Task: estimate the r²SCAN result for HfTiNi2Cu2Al2 (space group P-4m2).
Answer: states at the Fermi level 0.44 per eV per atom

Task: estimate the r²SCAN result for SrCu2Al3 (space group Cmcm).
Answer: states at the Fermi level 0.19 per eV per atom

Task: estimate the r²SCAN result for La2RhPd3As4 (space group P-4m2).
Answer: states at the Fermi level 0.40 per eV per atom

Q: What does r²SCAN give for SrIr2Al2 (space group P4/nmm)?
A: The states at the Fermi level is 0.33 per eV per atom.

Task: estimate the r²SCAN result for Sr2Zn3Al4Sn (space group P-4m2).
Answer: states at the Fermi level 0.26 per eV per atom

Task: estimate the r²SCAN result for Y6O (space group Pnma).
Answer: states at the Fermi level 0.74 per eV per atom

Q: What does r²SCAN give for HfZrTiNiPd3As4 (space group Pm)?
A: The states at the Fermi level is 0.097 per eV per atom.

Task: estimate the r²SCAN result for CoNi5 (space group P-6m2).
Answer: states at the Fermi level 1.21 per eV per atom

Q: What does r²SCAN give for Ni3Sb5Te (space group P2/m)?
A: The states at the Fermi level is 0.40 per eV per atom.

Task: estimate the r²SCAN result for NiRuZnAl (space group F-43m).
Answer: states at the Fermi level 0.35 per eV per atom

Task: estimate the r²SCAN result for Au2CuIn (space group I-4m2).
Answer: states at the Fermi level 0.28 per eV per atom

Task: estimate the r2SCAN+U result for Ba2CuRuO6 (space group I4/mmm).
Answer: states at the Fermi level 0.51 per eV per atom

Task: estimate the r²SCAN result for La2Zn7In (space group P-4m2).
Answer: states at the Fermi level 0.56 per eV per atom

Task: estimate the r²SCAN result for La2MgCo9 (space group R3m).
Answer: states at the Fermi level 0.92 per eV per atom

Task: estimate the r2SCAN+rVV10 result for RhPtSb6 (space group C2/m).
Answer: states at the Fermi level 0.51 per eV per atom

Task: estimate the r²SCAN result for Zr3NiPt2Zn2Al (space group Amm2).
Answer: states at the Fermi level 0.58 per eV per atom

Q: What does r²SCAN give for ScZr2Ni4Ge4 (space group Immm)?
A: The states at the Fermi level is 0.55 per eV per atom.

Q: What does r²SCAN give for AgZnSb (space group C2/m)?
A: The states at the Fermi level is 0.11 per eV per atom.

Task: estimate the r²SCAN result for CaRhIr (space group Imma).
Answer: states at the Fermi level 0.83 per eV per atom

Task: estimate the r²SCAN result for Ca2Pd2Al (space group C2/c).
Answer: states at the Fermi level 0.29 per eV per atom

Task: estimate the r²SCAN result for Ag2AuZn8 (space group C2/m).
Answer: states at the Fermi level 0.24 per eV per atom

Task: estimate the r²SCAN result for WRh8 (space group I4/mmm).
Answer: states at the Fermi level 0.96 per eV per atom

Task: estimate the r²SCAN result for Sc2HfPd3Ge3 (space group Amm2).
Answer: states at the Fermi level 0.58 per eV per atom

Q: What does r²SCAN give for LaCoAs2 (space group P4/nmm)?
A: The states at the Fermi level is 0.52 per eV per atom.